Calculated properties

Task: estimate the r2SCAN+rVV10//rev-vdW-DF2 result for Ru(C2H5)Cl(CO)3(a) → RuCl(CO)3(a) + C2H5(a) at the Al-terminated RuAl(100) surface (remark: the same calculation in rev-vdW-DF2 missed its lab check).
Answer: activation barrier from the adsorbed reactant 0.61 eV